crystal & symmetry & system & functional & result \\
\hline
tetragonal diplatinum silicide (Pt2Si) & I4/mmm, No. 139 & under (011)[100] shear, all other stress components relaxed & DFT (r2SCAN) & ΔV/V0 at shear strain γ = 1.4% 0.0 %; ΔV/V0 at shear strain γ = 3.5% 0.1 %; ΔV/V0 at shear strain γ = 5.2% 0.2 %; ΔV/V0 at shear strain γ = 6.1% 0.3 %; ΔV/V0 at shear strain γ = 7% 0.3 %; ΔV/V0 at shear strain γ = 7.9% 0.4 % \\
cubic boron arsenide (BAs) & F-43m, No. 216 & [100] tensile test at a constant confining pressure of 4 GPa, other stresses relaxed, stress and strain measured from the hydrostatically compressed state & DFT (r2SCAN) & volumetric strain at a tensile strain of 15% 11.1 %; volumetric strain at a tensile strain of 17.5% 13.2 %; volumetric strain at a tensile strain of 20% 15.6 %; volumetric strain at a tensile strain of 22.5% 18.1 %; volumetric strain at a tensile strain of 25% 20.7 %; volumetric strain at a tensile strain of 27.5% 23.1 % \\
rhombohedral germanium telluride (GeTe) & R3m, No. 160 & polar rhombohedral structure, in uniaxial strain normal to (11-20), lateral lattice held & DFT (r2SCAN) & volumetric strain at a tensile strain of 1.2% 1.2 %; volumetric strain at a tensile strain of 3% 3.0 % \\
hexagonal beryllium oxide (BeO) & P6_3mc, No. 186 & wurtzite-type, sheared along [1-100] on (0001) with the remaining stresses relaxed to zero & DFT (r2SCAN) & ΔV/V0 at shear strain γ = 21% 0.1 %; ΔV/V0 at shear strain γ = 24.5% 0.0 %; ΔV/V0 at shear strain γ = 28% -0.1 %; ΔV/V0 at shear strain γ = 31.5% -0.5 % \\